Computed values

a 3-atom Co cluster on bare WC(0001), ending in W, lowest flat-lying form by r2SCAN+rVV10 -> shortest Co-Co distance in the cluster 2.54 Å, shortest distance to a surface W atom 2.44 Å, Q<sub>Bader</sub> of the cluster -0.71 e, sum of the Hirshfeld spin moments of the cluster atoms 4.8 μ_B, energy to detach the cluster from the support with its shape held frozen (positive if bound) 9.49 eV
atomic F adsorbed on Ru(0001) by rev-vdW-DF2 -> closest F(ads)–Ru(surf) contact 2.25 Å
oxygen interstitial defect in a-Ga-Zn-O, Ga/Zn = 1/1, peroxide-type site, coordination in charge state 0: O_a (Ga 1.91 Å, Zn 2.00 Å), O_b (Ga 1.89 Å, Zn 2.32 Å) by DFT (r2SCAN) (remark: a learned potential made the glass; not checked against measurements, and a related check on crystals missed; a single hole may be bound too weakly; one site in one model; a lower form of another sort isn't counted) -> trap depth E<sub>c</sub> − E<sub>t</sub> (−1/0) 0.89 eV, trap depth E<sub>c</sub> − E<sub>t</sub> (−2/−1) 1.62 eV, trap level E<sub>t</sub> − E<sub>v</sub> (−1/0) 0.81 eV, trap level E<sub>t</sub> − E<sub>v</sub> (−2/−1) 0.08 eV
bare (110) face of tungsten, reaction Hf(NEtMe)4 → Hf(NEtMe)3* + NEtMe* (Hf(NEtMe)4 = tetrakis(ethylmethylamido)hafnium) at a full inhibitor layer of butylphosphonic acid (bound by BuPO3H2 → PC4H10O3* + ½ H2; 5.4 per nm²), less one molecule per cell,, surface cell area 1.48 nm², p = 10 Pa by transition-state theory on rev-vdW-DF2//r2SCAN+rVV10 (remark: not checked against measurements; a surface atom is drawn up, over an unknown barrier; from a constrained structure, not a true saddle; its electronic state is in doubt; the inhibitors move aside, over an unknown barrier; the reference layer relaxed to a lower form; with estimated vibrations) -> decadic logarithm of the rate coefficient in s⁻¹ for reaction out of the adsorbed state at 250 °C -105.4
reaction Al(N(CH3)2)2(EtCp)* → Al(N(CH3)2)2* + (EtCp)* on Al/Ni-terminated NiAl(110) by harmonic transition-state theory on optB88-vdW//rev-vdW-DF2 (remark: the same calculation in rev-vdW-DF2 missed its lab check on barriers; an earlier saddle may be higher) -> 200 °C forward rate constant, log10(k/s⁻¹) 5.9, 300 °C forward rate constant, log10(k/s⁻¹) 7.3, 400 °C forward rate constant, log10(k/s⁻¹) 8.4, lg(k<sub>rev</sub>/s⁻¹) at 300 °C, site-normalised, unit coverages 8.4, log10 of the reaction probability per gas-surface collision at 300 °C 0.0
amorphous Si3N4 with 4.3 NH2 and 4.3 NH per nm², reaction N-H* + AlHMe2 → N-AlMe2* + H2 (AlHMe2 = hydridodimethylaluminium), 1.16 nm² cell by HSE06-D3(BJ)//r2SCAN+rVV10 (remark: not checked against measurements; its edge-sharing tetrahedra may be unusually reactive; one patch of a glass that a learned potential made; the gaseous product is hardly bound there; the slab has a lower form) -> reaction energy from the separated reactants to the adsorbed products -1.29 eV
gaseous Pd(CO)2, name: dicarbonylpalladium by B2GP-PLYP-D3(BJ)//ωB97X-D3(BJ) (remark: not checked against measurements) -> vertical ionisation energy (VIE) 8.75 eV, ionization energy (adiabatic) 8.63 eV, VEA 0.30 eV, adiabatic electron affinity 0.48 eV, anion vertical electron detachment energy (VEDE) 0.57 eV
CH<sub>3</sub>O(ads) on Rh(111), surface cell area 1.01 nm² by optB88-vdW//rev-vdW-DF2 -> average formation energy ΔE<sub>form</sub> per adsorbed species at 7.9 adsorbates/nm², with gaseous CH<sub>4</sub>, H<sub>2</sub>O and H<sub>2</sub> as references 0.95 eV, average formation energy ΔE<sub>form</sub> per adsorbed species at 8.9 adsorbates/nm², with gaseous CH<sub>4</sub>, H<sub>2</sub>O and H<sub>2</sub> as references 1.08 eV, average formation energy ΔE<sub>form</sub> per adsorbed species at 9.9 adsorbates/nm², with gaseous CH<sub>4</sub>, H<sub>2</sub>O and H<sub>2</sub> as references 1.29 eV
a 2-atom Cu cluster on monolayer 1T-SnS2, unreacted with the surface by HSE06+D3(BJ)//r2SCAN+rVV10 (remark: the same calculation in r2SCAN+rVV10 missed its lab check; a much lower form may have been missed; the flat form isn't level) -> energy of the heaped or upright form less the flat-lying form 1.93 eV
InGaZnO<sub>4</sub> in the amorphous state, Zn atom (bonded to 3 O; to 4 O without the defect; 1.66 Å from the defect) at an O vacancy (charge 0; the missing O was bonded to 1 Ga and 3 Zn; nearest metals Zn at 1.7 Å, Zn at 1.8 Å, Ga at 1.8 Å, Zn at 2.6 Å and In at 3.4 Å) by DFT (r2SCAN) (remark: not checked against measurements; a learned potential made the glass; with the core hole its sign may differ) -> Zn 1s binding energy shift in the initial-state approximation, relative to the Zn mean in the pristine film 0.87 eV, initial-state contribution to the Zn 1s binding energy shift, referenced to the same atom with no defect present 0.72 eV
t-HfO<sub>2</sub> (101) slab in vacuum (P42/nmc, 6 cation layers), indexed on a 3.6 × 3.6 × 5.2 Å cell, bare, doped with 1 Y for Hf and 1 interstitial H per 45 Å² cell, dopants in the second cation layer by r2SCAN+rVV10 (remark: not checked against measurements; the doped film is only metastable) -> site-averaged yttrium effective coordination number 7.8, mean yttrium bond length ⟨d⟩ 2.345 Å, average Bader charge on the yttrium atoms 2.26 e, closest Y···H contact distance 2.71 Å, mean bond-vector change far from the dopant atoms 0.02 Å
diamond cubic Si, substitutional Ir impurity, lowest-energy structure taken separately for each charge by hybrid DFT (HSE06) -> ΔE<sub>f</sub> (q = 0) at a hydrostatic volume change ΔV/V<sub>0</sub> = -1.5% -27 meV, ΔE<sub>f</sub> (q = 0) at a hydrostatic volume change ΔV/V<sub>0</sub> = +1.5% 27 meV, formation energy shift for q = 0 under -2% in-plane biaxial strain on (001), energetically preferred orientation -170 meV, formation energy shift for q = 0 under +2% in-plane biaxial strain on (001), energetically preferred orientation -44 meV, formation enthalpy change of the defect in charge state 0 with uniaxial loading along [110] to -1% strain, preferred orientation -41 meV